Simulation summary

We ran HSE06 on TiW in Cmmm, no. 65 and found that its N(E) within ~0.2 eV of EF is 1.039 states/eV per atom and its Fermi-surface average of vF is 4.795 10⁵ m/s.
When V₈Pt in I4/mmm, no. 139 is calculated with HSEsol, the N(E) within ~0.2 eV of EF is 0.693 states/eV per atom.